Relaxed structures from a DFT study of Al on Hf's site near the interface of amorphous HfO2 on amorphous Al2O3

They can include metastable forms and reference structures, such as a clean host or a free molecule. Learned potentials proposed many of the starting structures, and made any amorphous part.

A periodic cell (Al53Hf39O158, charge +1), relaxed in r2SCAN:
250
Lattice="11 0 0 0 11 0 0 0 23.3476" pbc="T T T"
Al 3.297 7.085 0.038
O 0.728 4.515 0.18
Hf 0.042 6.611 0.255
Hf 4.736 2.286 0.433
Hf 1.251 9.505 0.401
O 9.635 3.095 0.512
O 2.398 0.192 0.586
O 3.631 5.377 0.633
O 7.715 7.188 0.724
Hf 8.236 1.735 0.758
Hf 4.774 9.725 0.855
O 4.685 7.644 1.109
O 10.184 8.439 1.145
O 1.788 7.577 1.192
Al 8.317 9.118 1.172
O 7.394 5.828 1.341
O 8.768 10.917 1.504
O 6.571 9.72 1.604
O 1.006 1.967 1.73
O 5.303 3.782 1.853
O 10.104 5.697 1.983
O 4.438 1.329 2.095
Hf 0.059 3.797 2.139
Hf 5.057 5.783 2.106
O 1.099 9.772 2.502
O 3.661 9.927 2.504
O 7.103 1.711 2.554
Hf 2.466 0.763 2.744
O 1.594 4.51 3.033
O 8.444 8.972 3.086
Hf 2.655 8.275 3.21
Hf 10.549 8.409 3.172
Hf 8.452 5.393 3.345
Hf 7.458 10.861 3.291
O 3.666 6.566 3.353
O 9.527 3.589 3.52
O 6.522 6.454 3.537
Hf 5.327 2.667 3.616
O 1.024 7.24 3.824
O 3.502 1.953 4.167
O 7.105 3.996 4.219
O 9.377 6.986 4.207
O 4.522 4.471 4.288
O 1.329 0.868 4.429
O 8.967 0.591 4.463
Hf 2.515 5.275 4.596
O 6.318 9.788 4.619
Hf 7.395 7.979 4.714
Hf 8.383 2.55 5.02
O 3.064 8.786 5.043
O 10.69 9.238 4.995
O 6.441 1.659 5.139
Hf 10.8 0.188 5.483
O 1.9 3.595 5.558
Hf 5.681 5.597 5.63
O 7.709 6.07 5.717
O 5.677 7.624 5.81
Hf 4.634 9.368 6.037
O 4.187 0.341 6.064
Hf 2.638 1.705 6.095
O 10.057 5.16 6.122
O 1.324 6.112 6.096
Hf 10.558 7.247 6.091
O 10.287 2.138 6.154
O 8.485 8.661 6.201
O 3.787 5.886 6.439
O 1.415 0.09 6.839
O 4.373 2.919 6.933
O 8.096 3.242 6.863
Hf 0.633 4.187 7.026
Hf 5.665 1.314 7.16
O 0.934 8.26 7.325
O 9.903 10.666 7.399
O 7.733 0.881 7.469
O 6.27 5.081 7.522
Hf 8.417 5.168 7.47
Hf 7.934 9.89 7.596
O 5.888 10.175 7.644
Hf 2.566 6.995 7.696
O 1.604 2.497 7.825
O 9.573 7.005 7.839
O 3.713 8.743 7.847
Hf 9.424 1.845 8.069
O 10.057 3.848 8.404
O 1.477 5.388 8.427
Hf 0.647 9.989 8.368
O 3.856 0.85 8.637
Hf 4.881 4.088 8.616
O 5.996 2.407 8.902
O 4.104 5.952 9.276
O 10.988 0.868 9.357
O 8.395 9.281 9.386
Hf 4.271 9.987 9.426
O 8.381 5.52 9.523
Hf 2.2 1.706 9.609
O 3.184 3.558 9.678
O 2.124 10.387 9.747
Hf 9.434 7.364 9.866
O 10.998 8.714 9.911
O 8.835 2.212 9.967
O 2.24 7.349 9.95
O 5.776 8.491 10.004
Hf 2.168 5.252 10.31
O 5.864 10.984 10.39
Hf 9.566 4.075 10.512
O 0.781 3.79 10.55
O 5.609 4.02 10.772
Hf 5.593 1.929 10.858
Hf 4.516 7.179 10.862
O 10.531 6.063 11.005
Hf 7.232 9.618 11.068
O 3.71 1.516 11.236
O 3.637 9.007 11.242
Hf 10.176 0.85 11.283
Hf 1.518 8.911 11.365
O 8.369 7.879 11.493
O 1.272 1.45 11.581
O 8.232 0.287 11.756
O 8.23 4.449 12.034
O 3.211 5.955 12.007
O 6.121 6.517 12.02
O 10.142 2.704 12.096
Al 6.495 4.777 12.05
O 10.96 10.12 12.096
Al 0.85 3.173 12.223
Al 2.73 1.202 12.716
O 6.45 2.075 12.687
Al 10.736 6.275 12.772
O 1.11 7.449 12.831
Al 7.472 7.332 12.972
O 6.82 9.093 13.001
O 0.622 4.767 13.103
O 2.109 10.443 13.204
Al 8.104 1.322 13.321
O 2.219 2.893 13.364
O 4.23 0.629 13.643
O 9.054 6.331 13.571
Al 2.732 6.589 13.632
O 9.808 0.723 13.671
O 6.565 4.585 13.842
Al 0.313 10.652 13.869
Al 8.353 4.528 13.961
O 3.531 8.176 14.002
Al 5.61 1.534 14.182
O 8.614 2.796 14.291
Al 3.562 9.999 14.251
O 7.005 0.463 14.524
O 4.356 5.841 14.495
Al 1.51 4.053 14.678
O 6.74 7.273 14.738
Al 6.82 9.699 14.671
O 0.837 1.166 14.903
Al 10.193 2.081 14.921
Al 4.887 7.508 15.023
Al 5.385 4.593 15.132
O 1.932 5.803 15.074
O 10.809 9.597 15.204
O 10.823 3.765 15.348
O 5.166 9.477 15.303
O 5.235 2.784 15.396
O 8.212 9.14 15.612
O 8.408 5.164 15.804
O 3.054 10.774 15.774
Al 8.209 7.253 15.866
Al 2.171 1.3 16.042
O 2.399 3.158 15.99
O 9.985 7.028 16.201
O 9.588 1.149 16.31
Al 10.233 5.135 16.429
Al 9.319 10.35 16.356
Al 0.062 8.405 16.486
O 4.326 7.301 16.696
Al 2.255 6.2 16.81
O 5.859 4.856 16.897
Al 4.344 10.271 16.986
O 1.627 7.866 17.136
Al 5.505 2.362 17.161
O 5.301 0.691 17.333
O 7.249 2.803 17.43
Al 7.64 4.622 17.355
O 0.713 5.437 17.36
O 7.383 7.146 17.486
Al 8.491 1.566 17.588
O 10.351 9.633 17.634
O 8.015 10.879 17.673
O 2.459 1.492 17.753
Al 2.545 3.331 17.776
Al 5.635 7.592 17.808
O 9.57 4.311 17.935
O 3.185 5.155 17.923
O 5.516 9.301 18.027
O 2.965 10.021 18.197
O 4.379 3.119 18.389
Al 4.894 4.945 18.45
Al 2.139 8.595 18.667
Al 6.848 10.173 18.747
O 1.195 3.475 18.963
Al 0.176 4.951 19.027
O 9.184 1.921 19.145
O 7.64 5.097 19.124
Al 2.673 0.447 19.248
O 5.42 6.557 19.198
Al 10.697 10.295 19.247
Al 7.981 6.943 19.268
O 0.839 0.57 19.585
Al 8.83 3.735 19.566
O 9.674 6.907 19.554
O 7.501 8.74 19.627
O 0.715 8.924 19.664
O 3.079 7.841 19.927
O 1.086 6.192 19.963
O 6.71 0.31 20.173
Al 0.994 2.245 20.223
O 5.31 4.384 20.225
O 2.749 1.914 20.309
Al 3.946 3.164 20.389
O 9.435 10.578 20.432
Al 8.309 1.149 20.543
O 10.274 4.134 20.516
Al 0.001 7.517 20.453
O 3.81 10.567 20.534
O 7.835 2.921 20.808
Al 2.659 6.249 20.784
Al 5.68 6.014 20.967
O 2.952 4.475 21.147
Al 3.955 8.825 21.156
Al 5.253 0.291 21.298
O 7.295 6.939 21.253
O 5.064 2.198 21.405
Al 7.229 8.726 21.372
Al 6.411 3.394 21.613
O 4.294 6.864 21.714
O 5.612 9.289 21.749
O 0.498 2.402 21.944
O 0.02 8.083 22.149
Al 9.578 10.452 22.197
O 8.555 0.9 22.302
Al 10.396 3.865 22.346
O 6.413 5.004 22.328
O 1.908 6.328 22.426
O 9.528 5.533 22.594
O 8.344 9.225 22.657
Al 7.832 5.961 22.753
O 3.099 8.903 22.782
Al 2.463 4.52 22.921
O 0.107 10.91 22.906
O 5.137 0.375 23.075
Al 1.355 1.548 23.322
O 6.691 2.64 23.256
O 2.844 2.777 23.257

A periodic cell (Al53Hf39O158, net moment 1 μB), relaxed in r2SCAN:
250
Lattice="11 0 0 0 11 0 0 0 23.3476" pbc="T T T"
Al 3.31 7.107 0.013
O 0.749 4.52 0.157
Hf 0.042 6.604 0.21
Hf 1.242 9.491 0.404
Hf 4.708 2.268 0.454
O 9.661 3.099 0.515
O 7.702 7.481 0.549
O 2.421 0.178 0.593
O 3.694 5.394 0.56
Hf 8.235 1.778 0.795
Hf 4.742 9.8 0.891
O 4.644 7.697 1.142
O 10.247 8.463 1.108
Al 8.321 9.141 1.12
O 1.815 7.559 1.167
O 7.388 5.393 1.428
O 8.774 10.944 1.479
O 6.553 9.794 1.605
O 1.008 1.948 1.719
O 5.145 3.744 1.921
O 10.179 5.734 1.976
Hf 5.207 5.775 1.959
O 4.464 1.232 2.084
Hf 0.095 3.797 2.124
O 1.124 9.739 2.487
O 7.13 1.727 2.612
O 3.654 9.897 2.557
Hf 2.441 0.695 2.748
O 1.641 4.452 3.036
O 8.469 8.957 3.041
Hf 2.757 8.139 3.135
Hf 10.591 8.3 3.132
Hf 8.414 5.332 3.223
O 3.785 6.421 3.324
Hf 7.465 10.831 3.269
O 9.533 3.551 3.462
O 6.537 6.448 3.531
Hf 5.299 2.63 3.658
O 1.11 7.168 3.77
O 3.482 1.874 4.157
O 7.118 3.999 4.235
O 9.369 6.938 4.183
O 1.294 0.837 4.423
O 8.961 0.565 4.471
O 4.512 4.322 4.498
Hf 2.56 5.224 4.6
O 6.344 9.773 4.616
Hf 7.426 7.951 4.691
O 10.718 9.172 4.943
Hf 8.386 2.537 4.995
O 3.108 8.676 4.994
O 6.43 1.663 5.189
Hf 10.777 0.124 5.459
O 1.892 3.556 5.563
Hf 5.691 5.592 5.637
O 7.7 6.103 5.793
O 5.702 7.627 5.809
Hf 4.625 9.332 6.011
O 4.174 0.307 6.071
Hf 2.615 1.664 6.092
O 10.287 2.102 6.144
O 10.043 5.125 6.128
O 1.311 6.079 6.077
Hf 10.517 7.206 6.08
O 8.525 8.651 6.181
O 3.789 5.905 6.447
O 1.408 0.049 6.829
O 8.108 3.208 6.858
O 4.322 2.859 6.987
Hf 0.625 4.162 7.015
Hf 5.651 1.282 7.17
O 0.905 8.234 7.311
O 9.898 10.639 7.39
O 7.723 0.849 7.505
O 6.249 5.019 7.519
Hf 8.4 5.138 7.47
Hf 7.923 9.859 7.579
O 5.878 10.142 7.646
Hf 2.541 6.98 7.669
O 1.584 2.46 7.832
O 9.566 6.974 7.846
O 3.693 8.725 7.831
Hf 9.422 1.823 8.051
O 10.057 3.825 8.407
O 1.48 5.362 8.417
Hf 0.637 9.962 8.357
Hf 4.858 4.052 8.621
O 3.849 0.812 8.655
O 5.988 2.382 8.916
O 4.098 5.923 9.289
O 10.983 0.836 9.356
O 8.383 9.259 9.374
Hf 4.265 9.952 9.415
O 8.368 5.499 9.528
Hf 2.198 1.678 9.604
O 3.162 3.535 9.695
O 2.114 10.356 9.746
O 2.223 7.334 9.94
Hf 9.422 7.346 9.861
O 10.984 8.698 9.912
O 8.844 2.192 9.967
O 5.776 8.468 10.003
Hf 2.159 5.247 10.304
O 5.85 10.96 10.399
Hf 9.564 4.058 10.503
O 0.761 3.797 10.556
O 5.599 4.002 10.784
Hf 5.594 1.909 10.868
Hf 4.518 7.154 10.861
O 10.526 6.06 11.002
Hf 7.231 9.609 11.061
O 3.712 1.505 11.242
O 3.632 8.979 11.239
Hf 10.174 0.844 11.274
Hf 1.511 8.899 11.351
O 8.363 7.872 11.493
O 1.27 1.451 11.577
O 8.23 0.28 11.758
O 8.233 4.439 12.034
Al 6.5 4.766 12.047
O 3.204 5.954 12.014
O 6.123 6.508 12.021
O 10.137 2.692 12.099
O 10.961 10.118 12.097
Al 0.844 3.172 12.222
Al 2.73 1.209 12.717
O 6.455 2.079 12.695
Al 10.736 6.273 12.765
O 1.109 7.448 12.832
Al 7.471 7.329 12.975
O 6.822 9.094 13.001
O 0.613 4.764 13.106
O 2.111 10.457 13.203
Al 8.109 1.329 13.319
O 2.215 2.898 13.36
O 9.057 6.33 13.562
Al 2.735 6.605 13.635
O 4.231 0.647 13.656
O 9.806 0.723 13.682
O 6.573 4.604 13.842
Al 0.317 10.661 13.866
Al 8.36 4.537 13.958
O 3.528 8.193 14.012
Al 5.614 1.548 14.195
O 8.617 2.805 14.293
Al 3.558 10.014 14.254
O 7.011 0.474 14.525
O 4.361 5.871 14.505
Al 1.508 4.061 14.675
O 6.747 7.288 14.745
Al 6.827 9.711 14.667
O 0.841 1.179 14.904
Al 10.196 2.091 14.923
Al 4.892 7.536 15.034
Al 5.395 4.625 15.131
O 1.934 5.812 15.07
O 10.814 9.612 15.204
O 5.174 9.495 15.299
O 5.232 2.823 15.379
O 10.823 3.777 15.351
O 8.217 9.16 15.617
O 8.41 5.183 15.801
O 3.044 10.773 15.777
Al 8.21 7.275 15.884
Al 2.181 1.312 16.041
O 2.4 3.174 15.99
O 9.988 7.047 16.195
O 9.597 1.174 16.321
Al 10.23 5.15 16.427
Al 9.321 10.375 16.358
Al 0.063 8.424 16.487
O 4.354 7.352 16.711
Al 2.242 6.21 16.809
O 5.865 4.881 16.895
Al 4.364 10.287 16.979
Al 5.502 2.403 17.143
O 1.632 7.883 17.129
O 5.28 0.737 17.251
O 7.246 2.825 17.403
Al 7.648 4.639 17.353
O 0.709 5.453 17.353
O 7.4 7.173 17.506
Al 8.487 1.597 17.589
O 10.356 9.658 17.631
O 8.025 10.906 17.675
O 2.473 1.515 17.75
Al 2.549 3.354 17.779
Al 5.66 7.633 17.827
O 9.566 4.335 17.931
O 3.196 5.178 17.91
O 5.56 9.35 18.044
O 2.987 10.04 18.192
O 4.393 3.151 18.395
Al 4.908 4.981 18.457
Al 2.153 8.617 18.658
Al 6.915 10.171 18.786
O 1.189 3.501 18.957
Al 0.166 4.987 19.029
O 9.155 1.986 19.147
O 7.634 5.112 19.114
Al 2.698 0.469 19.244
O 5.423 6.588 19.204
Al 10.714 10.331 19.241
Al 8.001 6.941 19.312
O 9.715 6.873 19.512
O 0.865 0.596 19.574
Al 8.825 3.784 19.586
O 0.719 8.948 19.644
O 7.575 8.755 19.652
O 1.12 6.218 19.934
O 3.091 7.872 19.918
O 6.729 0.359 20.156
Al 1.02 2.27 20.219
O 5.337 4.418 20.238
O 2.774 1.945 20.294
Al 3.982 3.186 20.384
Al 0.019 7.529 20.425
O 9.461 10.673 20.415
O 10.277 4.181 20.523
O 3.821 10.595 20.525
Al 8.304 1.219 20.553
Al 2.683 6.272 20.768
O 7.839 2.99 20.851
Al 5.712 6.046 20.989
O 2.971 4.493 21.122
O 7.323 6.919 21.24
Al 3.975 8.848 21.151
Al 5.277 0.303 21.281
O 5.088 2.224 21.409
Al 7.259 8.695 21.4
Al 6.408 3.442 21.668
O 4.311 6.907 21.703
O 5.643 9.314 21.693
O 0.5 2.414 21.929
O 0.034 8.079 22.114
Al 9.604 10.557 22.177
O 8.573 0.988 22.308
Al 10.389 3.875 22.347
O 6.362 5.054 22.396
O 1.924 6.335 22.402
O 9.495 5.529 22.644
O 8.38 9.343 22.599
O 3.106 8.925 22.77
Al 2.486 4.531 22.897
O 0.147 10.944 22.892
O 5.138 0.385 23.047
Al 7.796 5.93 23.02
O 2.837 2.777 23.242
Al 1.353 1.534 23.314
O 6.664 2.67 23.311

A periodic cell (Al53Hf39O158, charge +1), relaxed in r2SCAN:
250
Lattice="11 0 0 0 11 0 0 0 23.3476" pbc="T T T"
Al 3.262 7.136 -0.001
O 0.729 4.539 0.161
Hf 0.021 6.614 0.253
Hf 1.251 9.532 0.36
O 2.413 0.211 0.545
Hf 4.709 2.327 0.458
O 9.632 3.122 0.507
O 3.694 5.436 0.544
Hf 8.222 1.782 0.77
O 7.192 6.798 0.941
Hf 4.752 9.851 0.874
O 1.744 7.585 1.15
O 4.494 7.772 1.212
O 10.081 8.374 1.156
Al 8.379 9.253 1.214
O 7.486 5.381 1.412
O 8.792 10.99 1.527
O 6.581 9.725 1.578
O 0.999 1.965 1.712
O 5.174 3.802 1.917
Hf 5.251 5.852 1.899
O 10.169 5.717 2.02
O 4.453 1.276 2.066
Hf 0.082 3.805 2.146
O 1.093 9.775 2.434
O 3.639 9.953 2.524
O 7.103 1.733 2.567
Hf 2.433 0.723 2.743
O 1.64 4.462 3.03
Hf 2.848 8.126 3.06
O 8.474 9.015 3.091
Hf 10.669 8.332 3.151
O 3.853 6.395 3.317
Hf 7.448 10.881 3.326
Hf 8.483 5.349 3.44
O 9.551 3.551 3.531
O 6.586 6.446 3.495
Hf 5.304 2.653 3.646
O 1.19 7.187 3.73
O 3.493 1.87 4.153
O 7.11 3.968 4.25
O 9.442 6.994 4.215
O 1.297 0.848 4.42
O 8.965 0.558 4.486
O 4.503 4.301 4.527
Hf 2.57 5.237 4.594
O 6.325 9.769 4.612
Hf 7.437 7.979 4.684
O 3.172 8.682 4.916
Hf 8.388 2.515 5.034
O 10.76 9.178 4.969
O 6.449 1.604 5.138
Hf 10.798 0.132 5.479
O 1.906 3.566 5.558
Hf 5.695 5.587 5.608
O 7.75 6.03 5.666
O 5.745 7.619 5.816
Hf 4.633 9.324 6.01
O 4.181 0.299 6.075
Hf 2.635 1.671 6.093
O 10.053 5.126 6.115
O 1.318 6.091 6.069
Hf 10.54 7.23 6.109
O 10.286 2.101 6.156
O 8.524 8.642 6.188
O 3.8 5.926 6.427
O 1.419 0.053 6.832
O 8.095 3.205 6.874
O 4.351 2.857 6.978
Hf 0.636 4.161 7.012
Hf 5.66 1.27 7.173
O 0.926 8.237 7.327
O 9.908 10.631 7.399
O 7.739 0.845 7.479
O 6.273 5.055 7.491
Hf 8.418 5.133 7.466
Hf 7.933 9.855 7.59
O 5.893 10.14 7.649
Hf 2.559 6.974 7.678
O 1.594 2.463 7.826
O 9.557 6.976 7.845
O 3.699 8.726 7.821
Hf 9.432 1.815 8.07
O 10.056 3.828 8.4
O 1.482 5.361 8.413
Hf 0.649 9.965 8.372
Hf 4.892 4.059 8.613
O 3.864 0.815 8.655
O 6.008 2.379 8.908
O 4.112 5.924 9.275
O 10.986 0.838 9.359
O 8.39 9.262 9.386
Hf 4.27 9.95 9.417
O 8.371 5.494 9.519
Hf 2.207 1.683 9.607
O 3.188 3.535 9.665
O 2.123 10.362 9.75
O 2.242 7.326 9.942
Hf 9.422 7.344 9.871
O 10.993 8.689 9.914
O 8.843 2.192 9.97
O 5.776 8.466 10.001
Hf 2.18 5.233 10.295
O 5.849 10.958 10.402
Hf 9.565 4.059 10.509
O 0.78 3.79 10.555
O 5.611 4.001 10.77
Hf 5.595 1.908 10.861
Hf 4.516 7.155 10.861
O 10.513 6.05 11.01
Hf 7.228 9.606 11.068
O 3.71 1.518 11.242
O 3.634 8.98 11.242
Hf 10.174 0.839 11.283
Hf 1.514 8.894 11.362
O 8.359 7.864 11.497
O 1.271 1.444 11.577
O 8.227 0.276 11.758
O 8.232 4.438 12.036
Al 6.498 4.76 12.047
O 3.204 5.94 12.009
O 6.117 6.501 12.023
O 10.14 2.691 12.097
O 10.96 10.11 12.098
Al 0.847 3.166 12.224
Al 2.729 1.201 12.717
O 6.451 2.074 12.691
Al 10.73 6.264 12.773
O 1.106 7.438 12.831
Al 7.463 7.321 12.976
O 6.815 9.085 13.004
O 0.606 4.755 13.113
O 2.106 10.446 13.209
Al 8.102 1.319 13.321
O 2.211 2.887 13.367
O 4.231 0.631 13.646
O 9.049 6.325 13.577
Al 2.729 6.588 13.631
O 9.801 0.717 13.678
O 6.566 4.587 13.843
Al 0.31 10.651 13.87
Al 8.353 4.525 13.961
O 3.523 8.178 14.007
Al 5.608 1.537 14.187
O 8.611 2.794 14.294
Al 3.557 10.003 14.253
O 7.002 0.464 14.527
O 4.352 5.848 14.501
Al 1.499 4.054 14.678
O 6.734 7.272 14.744
Al 6.815 9.701 14.669
O 0.828 1.168 14.911
Al 10.186 2.079 14.928
Al 4.88 7.514 15.028
Al 5.386 4.602 15.13
O 1.926 5.805 15.072
O 10.801 9.602 15.208
O 5.162 9.48 15.307
O 5.233 2.796 15.394
O 10.815 3.765 15.361
O 8.205 9.146 15.617
O 8.401 5.166 15.813
O 3.05 10.783 15.774
Al 8.202 7.26 15.868
Al 2.167 1.308 16.041
O 2.394 3.167 15.991
O 9.975 7.032 16.207
O 9.577 1.157 16.323
Al 10.224 5.139 16.431
Al 9.311 10.357 16.36
Al 0.051 8.411 16.487
O 4.324 7.314 16.703
Al 2.244 6.208 16.807
O 5.856 4.866 16.901
Al 4.343 10.284 16.984
O 1.617 7.874 17.132
Al 5.495 2.38 17.159
O 5.286 0.711 17.316
O 7.241 2.813 17.442
Al 7.635 4.628 17.363
O 0.706 5.442 17.358
O 7.378 7.171 17.49
Al 8.481 1.573 17.603
O 10.343 9.638 17.638
O 8.015 10.883 17.693
O 2.444 1.506 17.754
Al 2.529 3.345 17.776
Al 5.629 7.614 17.813
O 9.565 4.329 17.95
O 3.175 5.173 17.928
O 5.518 9.324 18.038
O 2.958 10.034 18.19
O 4.364 3.135 18.387
Al 4.886 4.966 18.447
Al 2.129 8.611 18.658
Al 6.857 10.172 18.772
O 1.179 3.487 18.969
Al 0.168 4.966 19.027
O 7.636 5.122 19.132
Al 2.669 0.46 19.242
O 9.17 1.948 19.162
O 5.422 6.58 19.204
Al 10.687 10.307 19.25
Al 7.973 6.96 19.26
O 0.832 0.58 19.585
Al 8.823 3.762 19.584
O 9.655 6.946 19.577
O 7.482 8.733 19.666
O 0.714 8.944 19.667
O 1.072 6.222 19.944
O 3.08 7.859 19.908
O 6.71 0.335 20.168
Al 0.992 2.25 20.222
O 5.312 4.405 20.21
O 2.743 1.929 20.306
Al 3.942 3.182 20.366
O 9.421 10.595 20.436
O 10.259 4.186 20.534
Al 10.993 7.546 20.462
O 3.815 10.587 20.515
Al 8.299 1.175 20.559
O 7.838 2.956 20.841
Al 2.647 6.274 20.754
Al 5.657 6.032 20.974
O 2.957 4.506 21.117
Al 3.958 8.85 21.142
Al 5.249 0.32 21.282
O 7.262 6.942 21.343
O 5.056 2.216 21.378
Al 7.215 8.726 21.415
Al 6.384 3.398 21.614
O 4.294 6.924 21.709
O 5.606 9.325 21.759
O 0.484 2.417 21.935
O 0.015 8.12 22.157
Al 9.559 10.466 22.197
O 8.525 0.908 22.317
Al 10.388 3.883 22.351
O 6.321 4.995 22.356
O 1.896 6.35 22.393
O 9.476 5.572 22.632
O 3.078 8.944 22.75
O 8.337 9.226 22.699
Al 7.764 5.899 22.797
Al 2.473 4.56 22.896
O 0.085 10.93 22.905
O 5.145 0.433 23.049
O 2.83 2.816 23.245
Al 1.357 1.576 23.314
O 6.661 2.675 23.278
